Computed values

| Compound | Symmetry | Functional | Remark | E_form [eV atom⁻¹] |
|---|---|---|---|---|
| Sn2TiTe5Se | Cm | mBEEF | doubtful: it includes the strain energy of another functional's geometry | -0.30 |
| MgCd4Zn3S8 | Cm | DFT (PBEsol) | - | -0.79 |
| AuAgSn2 | P21/m | vdW-DF3-opt2 | doubtful: it includes the strain energy of another functional's geometry | -0.06 |
| NiV2Se4 | C2/m | hybrid DFT (HSE06) | doubtful: it includes the strain energy of another functional's geometry | -0.69 |
| WTiSiC3 | P3m1 | r²SCAN+SOC | doubtful: it includes the strain energy of another functional's geometry | 0.03 |
| L12-ordered CoPt3 | - | hybrid DFT (HSE06) | doubtful: it includes the strain energy of another functional's geometry | -0.39 |
| Cd5Hg7S10Se2 | Pm | PET-OMAD-S (machine-learned potential) | - | -0.36 |
| In4GaAs4N | I4/m | SCAN+rVV10 | doubtful: it includes the strain energy of another functional's geometry | 0.06 |